With r²SCAN shifted to the HSE06 gap, we obtain for Ac2TiP2N6 (R-3m) a RI at 589 nm (polarization ⊥ c) of 2.91 and a n (E ∥ c, λ = 589 nm) of 2.82.